formula, symmetry, system, functional, remark, result
aqueous scission of the germanium–silicon bond in GeH2(OH)-SiH3 (a molecular model for SiGe) by HF in the presence of H3O⁺, -, "3 more waters included explicitly, 1 mol dm⁻³ etchant with its components already associated, proceeds directly with no adduct", ωB97M-V/SMD//B3LYP-D4, this method missed its lab check, "ΔG‡ relative to separated reactants (Ge–F forming, Ge–Si breaking, 3 H transfers, 25 °C) 170.1 kJ mol⁻¹; free energy of the product complex with respect to the isolated reactants at 25 °C -22.9 kJ mol⁻¹"
surface reaction N2(ad) → 2 N(ad) on Ru(10-15) with coadsorbed NH (8.9 nm⁻²), -, 1.35 nm² of surface per periodic cell, harmonic transition-state theory on optB88-vdW//rev-vdW-DF2, "the same calculation in rev-vdW-DF2 missed its lab check on clean surfaces' barriers; the layer rearranges into a higher form than its reference, and a lower one may exist; the barrier may be too high, as the path starts above the reactants' lowest state", log10 of the backward rate constant in site⁻¹ s⁻¹ at 300 °C and unit coverages 5.1
Al2O3 on (0001)-oriented GaN, -, "N vacancy with added F (charge 0; 0.4 Å into the GaN from the interface at the Ga face (0001) of GaN; nearest its centre are F at 0.0 Å, Ga at 1.9 Å and Ga at 2.0 Å) in a stack", PBEsol on HSE06 geometries, atoms' shifts narrowly missed their lab check; one small model of the interface; the glass has partly ordered, initial-state contribution to the defect-induced Ga 2p binding-energy shift of an atom 1.9 Å from the defect's center 0.41 eV; initial-state contribution to the defect-induced Ga 2p binding-energy shift of an atom 2.0 Å from the defect's center 0.53 eV; initial-state contribution to the defect-induced O 1s binding-energy shift of an atom 2.4 Å from the defect's center -0.10 eV; initial-state contribution to the defect-induced O 1s binding-energy shift of an atom 2.5 Å from the defect's center -0.09 eV; initial-state contribution to the defect-induced Ga 2p binding-energy shift of an atom 2.5 Å from the defect's center 0.12 eV; initial-state contribution to the defect-induced Al 2p binding-energy shift of an atom 2.7 Å from the defect's center 0.04 eV
4H-silicon carbide, -, "Ti(Si)-N(i) associate, 4H polytype, charge +2, Cs symmetry, local vibrational mode: the only one, mainly a stretch of C-N", PBEsol at r²SCAN's lattice, -, harmonic frequency 1510 cm⁻¹
alpha-alumina, -, "C(O)-Ga(Al) associate, charge +3, spin 1/2, about C1 symmetry, nucleus: O with 4 Al at 1.85 to 2.01 Å, 2.49 Å from the atom with the most spin", DD-PBE0 on HSE06 geometries, -, isotropic hyperfine interaction with the oxygen-17 nucleus -18.7 MHz; A_dip(¹⁷O) (A∥ = A_iso + 2A_dip) -7.22 MHz; ¹⁷O CQ 2.83 MHz; integrated spin magnetization in the atom's Voronoi volume 0.042 electrons
cubic germanium (Ge), Fd-3m, "Co in an interstitial site at the coherent twin boundary with (111) twin plane, in the q = +1 charge state", PBEsol on r²SCAN geometries, not checked against measurements; this method finds another magnetic state, segregation energy at the lowest-energy site in the fault (negative = bound) -0.313 eV
monoclinic zirconia, -, "Ti(Zr)-O(i) associate, charge -1, spin 1/2, about C1 symmetry, nucleus: Zr with 8 O at 2.07 to 2.36 Å, 2.2 Å from the atom with the most spin", DD-PBE0 on HSE06 geometries, this charge is never the stable one, CQ(⁹¹Zr) 18.3 MHz; integrated spin magnetization in the atom's Voronoi volume -0.013 electrons
hexagonal zirconium diboride (ZrB2), P6/mmm, "V_B–O complex, oxygen with 1 B in its first coordination shell", PBEsol on rescaled r²SCAN geometries, not checked against measurements, "binding energy Eb between the vacancy and the O interstitial (zero-point vibrations omitted, positive if binding is favourable) 3.26 eV; O–vacancy binding energy (relative to interstitial O, positive for attraction, with r2SCAN ZPE correction) 3.29 eV"
SiBrI* → SiBr* + I* on the Si-terminated Mo5Si3(110) surface, -, -, optB88-vdW//rev-vdW-DF2, the same calculation in rev-vdW-DF2 missed its lab check, "forward barrier Ea,fwd, referenced to the adsorbed reactant 0.31 eV"
amorphous Ga-Zn-O with Ga:Zn = 5:1, -, "H atom (neighbours Zn at 1.67 Å (which has 3 O), Ga at 1.78 Å (4 O); nearest O at 2.37 and 2.56 Å) at an O vacancy holding one H (charge -1; as H on metal; the missing O was bonded to 2 Ga and 1 Zn; nearest metals Ga at 1.4 Å, Ga at 1.8 Å, Zn at 2.8 Å, Ga at 3.2 Å and Ga at 3.3 Å)", r²SCAN, "such values missed their lab check, which had only other elements; a learned potential made the glass; metals trap two of the electrons; the sign means little, as η is near 1", ²H C_Q 0.041 MHz; quadrupole asymmetry parameter η 0.98
non-crystalline In–Ga–Zn oxide with [In]:[Ga]:[Zn] = 1:2:1, -, "O atom (bonded to 2 Ga and 2 Zn; 3.07 Å from the defect) at an O vacancy holding two H (charge +2; as one H on metal and a hydroxyl; the missing O was bonded to 2 Ga and 1 Zn; nearest metals Ga at 1.6 Å, Zn at 2.7 Å, Ga at 2.8 Å, Ga at 2.8 Å and Ga at 3.1 Å)", r²SCAN, "not checked against measurements; a learned potential made the glass; without the cell's charged background, about 0.2 eV higher per unit of positive charge; with the core hole its sign may differ", "initial-state O 1s core-level binding energy shift relative to the O average in the defect-free film 0.19 eV; ΔEB(O 1s, initial state) with respect to the same site in the defect-free cell 0.03 eV"
ferroelectric Pca2_1 HfO2(001) film sandwiched between Mo(110) electrodes under short-circuit conditions, -, "8 cation planes thick, bcc Mo strained to fit the film, abrupt single-domain model, polarization counted from cubic fluorite, with 1/2 O removed for each outermost cation at its top interface, polarized toward the top interface, planes counted from the interface that the polarization points away from", r²SCAN+rVV10, not checked against measurements, out-of-plane polar cation–anion displacement in cation layer 2 0.24 Å; out-of-plane polar cation–anion displacement in cation layer 3 0.26 Å; out-of-plane polar cation–anion displacement in cation layer 4 0.26 Å; out-of-plane polar cation–anion displacement in cation layer 5 0.26 Å; out-of-plane polar cation–anion displacement in cation layer 6 0.26 Å; out-of-plane polar cation–anion displacement in cation layer 7 0.25 Å
AlN(0001):H, -, "reaction Ga(C2H5)3(g) + H* → Ga(C2H5)2* + C2H6(g) (exchange with a surface group; the molecule's C atom bonds to the surface group's H atom, and the rest of the molecule stays on the surface) at a surface Al atom, 0.75 ML H coverage, 1.00 nm² surface cell", ωB97M-V//r²SCAN+rVV10, not checked against measurements; other bonds change too, reaction energy from separated reactants to separated products -2.46 eV; energy change from separated reactants to products still adsorbed on the surface -3.15 eV; desorption energy E_des (gaseous product) 0.69 eV
[TiCl4(OH)(H2O)]2- in aqueous media, -, "octahedral coordination, spin doublet", ωB97M-V/SMD//B3LYP-D4 with no outer waters, -, minimum Ti–Cl Wiberg bond order 0.43; largest WBI among the Ti–Cl bonds 0.56; Ti–hydroxido Wiberg BO 0.83; Ti–O(H2O) WBI 0.23
reaction Al(N(CH3)2)3I* → Al(N(CH3)2)3* + I* on Al-terminated D023-ZrAl3(110), -, -, harmonic transition-state theory on rev-vdW-DF2, this method missed its lab check on barriers, log10 of the forward rate constant in s⁻¹ at 200 °C 6.8; log10 of the forward rate constant in s⁻¹ at 300 °C 7.8; log10 of the forward rate constant in s⁻¹ at 400 °C 8.5; log10 of the backward rate constant in site⁻¹ s⁻¹ at 300 °C and unit coverages 1.4
(101)-oriented alpha-cristobalite SiO2 with a silanol number of 4.9 OH/nm2 (all single silanols), -, "reaction Zr-O-H* + ZrCl4 → Zr-O-ZrCl3* + HCl (next cycle's ligand exchange; following O-H* + ZrCl4 → O-ZrCl3* + HCl and then O-ZrCl3* + H2O → O-ZrCl2(OH)* + HCl and then O-ZrCl2(OH)* + H2O → O-ZrCl(OH)2* + HCl and then O-ZrCl(OH)2* + H2O → O-Zr(OH)3* + HCl; the grafted Zr is bonded to one O and one OH of the surface), calculated in a cell of 1.63 square nanometers", HSE06-D3(BJ)//r²SCAN+rVV10, r2SCAN+rVV10 missed its lab check on barriers; a lower path may exist, "E_act (adsorbed reactants → TS) 1.11 eV; saddle-point energy relative to the reactant asymptote -0.83 eV; reverse activation barrier Ea,r with respect to the adsorbed products 0.04 eV; effective activation barrier E_eff (maximum height of any state above any preceding state, desorption included) 1.40 eV"